Computed values

## Ba2Co3Sb2O2 (I4/mmm)
GGA-PBEsol results
density of electronic states g(E) within roughly 0.2 eV on either side of the Fermi level: 0.720 states/eV per atom
spin polarization around the Fermi energy: -36.03 %

## orthorhombic Ga4N2PSb (Amm2, No. 38)
GGA-PBEsol results
density of electronic states g(E) within roughly 0.2 eV on either side of the Fermi level: 0.160 states/eV per atom

## tetragonal Rh-Pt compound RhPt5 (P4/mmm, No. 123)
AM05 results
density of electronic states g(E) within roughly 0.2 eV on either side of the Fermi level: 1.841 states/eV per atom

## trigonal MoTa2Se4Te2 (P3m1, No. 156), ε_biax = +1.5% in the (0001) plane
rVV10 results
density of electronic states g(E) within roughly 0.2 eV on either side of the Fermi level: 0.754 states/eV per atom
E(ε) − E(0): 5.772 meV per atom
mean in-plane stress σ_∥ (positive = tensile): 2.352 GPa

## orthorhombic titanium tantalum carbide (TiTa2C) (Cmmm, No. 65), using the ZrTa2C cell parameters
GGA-PBEsol results
density of electronic states g(E) within roughly 0.2 eV on either side of the Fermi level: 0.656 states/eV per atom
⟨v_F⟩: 2.975 10⁵ m/s

## hexagonal La-Pd-Ga compound LaPd2Ga (P63/mmc, No. 194)
GGA-PBEsol results
density of electronic states g(E) within roughly 0.2 eV on either side of the Fermi level: 0.505 states/eV per atom

## MnMo7 (P4/mmm), +1.6% biaxial strain in the (100) plane
GGA-PBEsol results
density of electronic states g(E) within roughly 0.2 eV on either side of the Fermi level: 0.853 states/eV per atom
spin polarization around the Fermi energy: 33.76 %
max. atomic spin moment m_s: 1.947 Bohr magnetons
E(ε) − E(0): 8.823 meV per atom
mean in-plane stress σ_∥ (positive = tensile): 6.139 GPa

## tetragonal cadmium indium vanadium arsenide (Cd2InVAs4) (I-4, No. 82), (001) biaxial strain, ε_∥ = +1.5%, ε_⊥ = 0
r²SCAN results
density of electronic states g(E) within roughly 0.2 eV on either side of the Fermi level: 0.094 states/eV per atom
E(ε) − E(0): 4.701 meV per atom
mean in-plane stress σ_∥ (positive = tensile): 1.844 GPa

## trigonal Mo2ZrSiC4 (P3m1, No. 156), ε_biax = +1% in the (11-20) plane
r²SCAN results
density of electronic states g(E) within roughly 0.2 eV on either side of the Fermi level: 0.322 states/eV per atom
E(ε) − E(0): 2.274 meV per atom
mean in-plane stress σ_∥ (positive = tensile): 2.718 GPa

## tetragonal platinum zinc phosphide (Pt5ZnP) (P4/mmm, No. 123), under 5 GPa pressure
revTPSS results
density of electronic states g(E) within roughly 0.2 eV on either side of the Fermi level: 0.434 states/eV per atom

## monoclinic PbGaZn4Ag2Ba2 (C2, No. 5), [010] axis strained uniaxially by -1.6%
WC results
density of electronic states g(E) within roughly 0.2 eV on either side of the Fermi level: 0.452 states/eV per atom

## AgPd2Zn (Fm-3m)
rMS-RPBEl results
density of electronic states g(E) within roughly 0.2 eV on either side of the Fermi level: 0.194 states/eV per atom